First-principles data

bare wurtzite ZnO(10-10), Mo atom (in ClMoO2; bonded to 2 O and Cl, and to 2 O of the surface) of reacted MoO2Cl2 (split into ClMoO2 (on O and Zn) and Cl (on Zn)), coverage 0.75 per nm²
functional: HSE06 ΔSCF on r²SCAN+rVV10 geometries
remark: not checked against measurements; other products may be lower; less sure, as electrons probably drifted into a level that the hole pulls down; less sure for a transition metal in a compound
Mo 3d5/2 core-electron binding energy shift (ΔCEBE) from Mo attached to 2 O and 2 Cl in an isolated MoO2Cl2 molecule: -2.19 eV

zirconium carbide (space group Fm-3m), rhenium diffusion via vacancies, on the Zr sublattice, in a pair with one Zr vacancy
functional: RPBE on r²SCAN geometries
remark: the same calculation in r2SCAN missed its lab check; a lower path may be missing
diffusion activation energy at constant vacancy concentration: 3.68 eV

CCOH adsorbed on Al/Cu-terminated η2-CuAl(001) (axes b < c < a)
functional: r²SCAN+rVV10//rev-vdW-DF2
remark: the same calculation in rev-vdW-DF2 missed its lab check
E_form (ref. CH4(g), H2O(g), H2(g)): 3.92 eV

amorphous InGaO_x (In/Ga = 2/1), O atom (neighbours Ga at 1.87 Å (which has 5 O), In at 2.17 Å (6 O), In at 2.28 Å (6 O), In at 2.41 Å (6 O)), non-defective cell, melt-quench realization 8, spectrum broadened by 1 eV, photon energies calibrated using the experimental ZnO peak
functional: r²SCAN with a full core hole
remark: not checked against measurements; a learned potential made the glass
cross section at the 1st of 2 maxima in the O K-edge NEXAFS spectrum: 1.61 Mb
O K-edge XANES peak height (absolute cross section, 2nd of 2 peaks): 0.70 Mb

reaction Ir(MeCp)(cod)* → Ir(cyclo[CCH2CH2CHCHCH2CH2CH])(MeCp)* + H* on Ir(211) precovered with 5.5 H per nm², 1.82 nm² cell, cod: 1,5-cyclooctadiene
functional: harmonic transition-state theory on RPBE//rev-vdW-DF2
remark: the barrier may be far too high, as the path may not begin at the reactant's lowest pose; any barrier to entering the layer is left out; may be too fast, as any rise to the separated fragments isn't counted
log10 of the reactive sticking coefficient at 300 °C, neglecting site blocking by the layer: -16.0

shorted metal-ferroelectric-metal structure of Pca2_1 Hf0.5Zr0.5O2(001) with Ti-terminated TiN(111) as top and bottom electrodes, 8 cation planes thick, ordered alloy, rock-salt TiN strained to the film, abrupt single-domain model, polarization relative to cubic fluorite, Ta in place of the metal of the electrode's first plane at the top interface, polarized toward the top interface
functional: RPBE on r²SCAN+rVV10 geometries
remark: not checked against measurements
electric field across the film thickness (negative when opposing the polarisation): 2.0 MV/cm

Si substituting for Ru at the Σ3 (112)[1-10] symmetric tilt grain boundary in CsCl-type RuAl, 1.15 solute atoms per nm²
functional: DFT (PBEsol)
remark: not checked against measurements
ΔE_seg, most stable site, referenced to the like site in bulk RuAl (negative for binding): -0.78 eV

wurtzite Al0.67Sc0.33N alloyed with Ca and Ti at 4.17% and 4.17% of the cation sites, respectively, zero stress, single Al28Sc16Ti2Ca2N48 SQS, homogeneous polarization switching via the nonpolar h-BN-like phase
functional: DFT-LDA
remark: not checked against measurements; probably an upper bound
polarization reversal barrier: 37.2 meV per formula unit

Si–N bond cleavage in the silicon nitride cluster model Si(NHSiH3)(NH2)2-NH2 by HF with H3PO4 in aqueous solution, microsolvated by 3 additional H2O, c(preassociated etchant) = 1 mol/L, associative path
functional: B3LYP-D4/C-PCM
remark: this method missed its lab check; ωB97M-V's Si-N barriers are far below those from measured etch rates
Gibbs energy change at 25 °C on going from the structure at the foot of the ωB97M-V barrier to the one at its top: 83.2 kJ/mol

wurtzite gallium nitride (space group P63mc), defect pair of boron on the gallium site and manganese on the gallium site (B_{Ga}–Mn_{Ga}), charge 0, C1 symmetry, local vibrational mode: the 9th highest of 9, in a phonon gap
functional: DFT (r2SCAN)
mode kinetic energy fraction on N at 1.62 Å from the defect's B: 0.30
fraction of the mode's kinetic energy on a nearby N atom (larger contribution of 2 such atoms): 0.16
KE(defect B)/KE(mode): 0.12
fraction of the mode's kinetic energy on a nearby N atom (smaller contribution of 2 such atoms): 0.07
mode kinetic energy fraction on N at 1.67 Å from the defect's B: 0.06
mode kinetic energy fraction on N at 1.66 Å from the defect's B: 0.03

Si dangling bond (backed by three N) with P in place of the Si near the interface of SiO2 on Si3N4 (model 2), in the amorphous Si3N4, 2.3 Å away from interface 1
functional: HISS
remark: one site in one model; the defect moves or rebonds away from this site; its depth differs with its charge; the same calculation in HSE06 missed its lab check
(0/-2) charge transition level above the VBM of amorphous Si3N4: 3.77 eV

HfF4 (amorphous), ligand transfer F* + AlCl(CH3)2 → CH3* + AlFCl(CH3), which hands CH3 to a top Hf atom (originally bonded to 6 F), simulation cell with a 1.39 nm² cross-section parallel to the surface
functional: r²SCAN+rVV10
remark: one site of one small amorphous model
C-Hf separation at the saddle point (bond formed in the reaction): 2.37 Å
Al-F separation at the saddle point (bond formed in the reaction): 1.74 Å
interatomic Al-C distance in the activated complex (bond cleaved by the reaction): 2.27 Å
interatomic F-Hf distance in the activated complex (bond cleaved by the reaction): 2.24 Å
lower bound on the magnitude of the transition-state imaginary frequency: 63 cm-1

aqueous conversion of [Bi(C6H6O7)(H2O)5]⁺ (distorted dodecahedral, singlet, ligand bound by 1 alcohol OH and 2 carboxyl O, protonated at carboxyl O and coordinated alcohol O) to [Bi(C6H6O7)(H2O)4]⁺ (pentagonal bipyramidal, singlet, ligand bound by 1 alcohol OH and 2 carboxyl O, protonated at carboxyl O and coordinated alcohol O), balanced by liquid water; ligand, in any protonation state: citrate
functional: ωB97M-V/SMD//B3LYP-D4 with no outer waters
remark: not checked against measurements
ΔG° at 25 °C: -0.6 kJ/mol

solid Ru(C5Me5)(CO)2Cl, molecular crystal, P-1, Z = 2 (primitive cell), ordered model of the disordered structure
functional: r²SCAN-D4//rev-vdW-DF2
remark: the same calculation in rev-vdW-DF2 missed its lab check on differences between like compounds
E_sub (no ZPE or thermal corrections): 106.9 kJ/mol
ΔH_subl at T = 298 K: 101.8 kJ/mol
D4 contribution to ΔE_sub (static): 56.7 kJ/mol

reduced-density amorphous InGaZnO4 (ρ = 5.53 g cm⁻³), O atom (bonded to 1 In, 1 Ga and 2 Zn; 3.89 Å from the defect) at interstitial H (charge +1; as a hydroxyl; nearest metals Ga at 2.3 Å, Zn at 2.3 Å, Zn at 2.7 Å, Ga at 2.8 Å and In at 3.0 Å)
functional: HSE06 on r²SCAN geometries
remark: such values missed their lab check; a learned potential made the glass
C_Q(¹⁷O): 2.83 MHz

single Ti adatom on clean α-Al2O3(0001)
functional: DFT (PBEsol)
remark: the same calculation in r2SCAN+rVV10 missed its lab check on barriers
activation energy for adatom hopping along the easiest direction: 1.053 eV